{"formula": "PbFCl-type LaSF(001)/rhombohedral RbSmS2(10-11) stack", "xc": "r2SCAN+rVV10 with HSE06 band edges", "remark": "4f levels left out", "valence offset (film less substrate) [eV]": -0.49, "conduction offset (film less substrate) [eV]": -1.22}
{"formula": "rhombohedral Al4C3(0001)/orthorhombic BaTiO3(100) stack", "xc": "r2SCAN+rVV10 with HSE06 band edges", "valence offset (film less substrate) [eV]": 2.47, "conduction offset (film less substrate) [eV]": 1.09}